Simulation summary

## InSeF (C2/m)
r²SCAN+D3(BJ) results
lattice constant b: 3.854 angstrom
unit-cell edge length c: 5.957 angstrom
theoretical density: 5.561 g cm⁻³
mean nearest-neighbor separation: 2.297 angstrom
β (conventional cell): 113.6 degrees

## Sr₄WSnO₈ (P4/mmm), +4.5% axial strain along [100] at fixed cross-section
EV93 results
density of states within about 0.4 eV of the Fermi energy: 0.233 states/eV per atom

## MgGeAs₂ (I4̄2d), at p = 0.5 GPa
PET-OMAD-S (machine-learned potential) results
single-crystal elastic constant C44: 32.82 GPa
isotropic Poisson ratio (VRH): 0.312
isotropic aggregate VP: 4.626 km s⁻¹
S-wave velocity of the polycrystalline material: 2.417 km s⁻¹
Debye temperature derived from elastic moduli: 277.5 K

## Ag₂PdAuSn₂ (P4/nmm)
PBEsol results
incompressibility: 110 GPa

## ordered Cu₂CdGeSe₀.₅S₀.₅Te₃ (Cm), biaxially strained by +3% in the (001) plane
PET-MAD-S 1.6+D3(BJ) (machine-learned potential) results
volume: 27.1 Å³/atom

## VSn₃Se₈ (P3̄m1)
r2SCAN results
remark: doubtful: it includes the strain energy of another functional's geometry
E_form: -0.47 eV per atom

## ordered Cs₀.₅Rb₀.₅O₄Br₀.₅Cl₀.₅ (R3m)
rMGGAC results
threshold energy for strong absorption (10 per micrometer): 6.613 eV
R(589 nm): 4.712 %
index of refraction n for 589 nm light: 1.554
k (589 nm): 0.000
index of refraction n for 193 nm light: 1.897
k (193 nm): 0.018

## MgLa2Zn3 (P4/mmm), +1.5% shear strain between [110] and [001]
AM05 results
theoretical energy band gap: 0.00 eV

## CoPtBr₆ (C2/m), opposite spins on successive (001) layers
r²SCAN+rVV10 results
theoretical density: 5.433 g cm⁻³
mean nearest-neighbor separation: 2.493 angstrom

## Y₄Ir₃Au (P4/mmm), at p = 6 GPa
PET-OMat-S (machine-learned potential) results
volume: 20.0 Å³/atom

## NaBaCdBi (P4/nmm)
PBEsol results
lowest optical-branch frequency at the BZ center (negative for an imaginary mode): 23.83 1/cm

## ordered Ge₀.₈₇₅Si₀.₁₂₅ (P4̄m2)
rev-vdW-DF2 results
lowest optical-branch frequency at the BZ center (negative for an imaginary mode): 64.98 1/cm

## ordered Sc₃Al₀.₅Ga₀.₅O (Fmmm), uniaxial strain ε = -1.5% along [010]
r2SCAN results
density of states within about 0.2 eV of the Fermi energy: 0.518 states/eV per atom
energy relative to the unstrained structure: 2.416 meV/atom
stress along the uniaxial loading direction (positive for tension): -3.110 GPa

## In₄BiSe₃ (I4/mmm)
OFR2 results
remark: doubtful: it includes the strain energy of another functional's geometry
E_form: -0.39 eV per atom

## Y₂GaAl₄Si (Amm2), biaxially strained by +1.5% in the (001) plane
PET-OMat-S (machine-learned potential) results
energy relative to the unstrained structure: 2.827 meV/atom
average in-plane stress (σxx + σyy)/2 (tensile > 0): 1.665 GPa

## ZnTiO₃ (Pnma), fixed CdTiO₃ cell
r2SCAN results
remark: doubtful
conduction-band effective mass: 1.09 m0